DFT results

We ran r2SCAN+rVV10 on Ga₂PtBa₈ (space group C2/m) and found that its mean atomic volume is 48.4 Å^3/atom.

We ran r2SCAN+rVV10 on PaLiRb₂Te₄ (space group P2/m) and found that its mean atomic volume is 36.2 Å^3/atom.